DFT results

GaN(0001) with H2O on one quarter of the topmost Ga atoms and OH on all the others, band of the O-H stretch of weakly hydrogen-bonded OH bonded to Ga (the higher in wavenumber of 2 such; one mode per cell), 1.0 nm² cell
functional: r2SCAN+rVV10
remark: the slab has an unscreened polarization field
average bond length for the stretching mode: 0.964 Å
Cartesian force constant of the bonded pair projected onto the bond axis: 49.0 eV/Å²
H-bond contact distance between H and O: 2.59 Å

low-cristobalite SiO2(101) (single-silanol coverage: 4.9 nm⁻²), band of the Si-O stretch of O bonded to Hf and Si (mixed with the Hf-O stretch of O bonded to Hf and Si; one mode per cell) at the reacting site before the step O-HfCl3* + O → O-HfOCl2* + Cl (earlier: HfCl4 binds at O-H and loses Cl as HCl), 1.6 nm² cell
functional: r2SCAN+rVV10
average bond length for the stretching mode: 1.620 Å
Cartesian force constant of the bonded pair projected onto the bond axis: 23.5 eV/Å²
contrib. of named motion to band: 54 %

(NH2 + H)/Si(100)-(2×1) with one pair on every dimer and all pairs oriented alike along the row, band of the symmetric N-H stretch of NH2 bonded to Hf and Si (one mode per cell) at the reacting site after the step N-H* + Hf(NEtMe)4 → N-Hf(NEtMe)3* + HNEtMe, 1.2 nm² cell
functional: r2SCAN+rVV10
remark: the product may have lower forms
average bond length for the stretching mode: 1.021 Å
Cartesian force constant of the bonded pair projected onto the bond axis: 38.7 eV/Å²

hydroxylated (-111)-oriented monoclinic HfO2 surface with 2.3 × 10¹⁴ terminal and 2.3 × 10¹⁴ bridging OH per cm², band of the symmetric Ru-C stretch of CH bonded to two C and Ru (mixed with the bend of OH bonded to Hf and Ru; one mode per cell) at the reacting site after the step O-H* + Ru(EtCp)(dmpd) → O-Ru(EtCp)* + Hdmpd (dmpd = 2,4-dimethylpentadienyl), 1.3 nm² cell
functional: PBEsol
remark: the product may have lower forms
average bond length for the stretching mode: 2.116 Å

β-Si3N4(10-10) with 4.5 NH2 and 4.5 NH per nm², band of the Si-N stretch of NH2 bonded to Si (mixed with the motion of the slab's own bonds; one mode per cell) at the reacting site after the step N-H* + SiMe3(NMe2) → N-SiMe3* + HNMe2, 1.3 nm² cell
functional: HSE06-D3(BJ)
remark: the product may have lower forms
average bond length for the stretching mode: 1.724 Å

bare Ir(111) surface, band of the Mo-O stretch of O bonded to Ir and Mo (one mode per cell) at the reacting site after the step MoO2Cl2 → MoOCl2* + O*, 1.0 nm² cell
functional: rev-vdW-DF2
remark: the product may have lower forms
average bond length for the stretching mode: 1.752 Å

amorphous InGaZnO4 surface carrying 6.9 × 10¹⁴ OH/cm², band of the O-H stretch of hydrogen-bonded OH bonded to Mo (one mode per cell) at the reacting site after the step O-MoO2Cl* + H2O → O-MoO2(OH)* + HCl (earlier: MoO2Cl2 binds at O-H and loses Cl as HCl), 1.2 nm² cell
functional: rev-vdW-DF2
remark: one small patch, and a learned potential made the glass; the product may have lower forms
average bond length for the stretching mode: 1.081 Å

bare W(110) surface, band of the C-H stretch of CH bonded to two C and two W (mixed with the C-H stretch of CH bonded to two C and W; 2 modes per cell) at the reacting site after the step RuCp2 → Ru(C5H5)* + C5H5*, 1.1 nm² cell
functional: r2SCAN+rVV10
remark: the product may have lower forms
average bond length for the stretching mode: 1.084 Å
Cartesian force constant of the bonded pair projected onto the bond axis: 32.7 eV/Å²